r2SCAN meta-GGA run on Ta2O5 [C2] finished: energy of formation = -2.68 eV/atom; vs observed: Ta2O5 (phase not stated): formation enthalpy -486 kcal/mol (298 K)
r2SCAN meta-GGA run on TbMn2Si2 [I4/mmm] finished: energy of formation = -0.64 eV/atom
r2SCAN meta-GGA run on CaRhSn2 [Cmcm] finished: energy of formation = -0.70 eV/atom
r2SCAN+rVV10 run on trirutile ZnSb2O6 finished: energy of formation = -1.67 eV/atom
DFT (PBEsol) run on Zn3Ga [P63/mmc] finished: energy of formation = 0.05 eV/atom
r2SCAN meta-GGA run on Na2SrGeO4 [I-42m] finished: energy of formation = -2.22 eV/atom
r2SCAN+rVV10 run on Au4Sn5 [R3m] finished: energy of formation = -0.09 eV/atom
r2SCAN meta-GGA run on LaAu2 [P6/mmm] finished: energy of formation = -0.89 eV/atom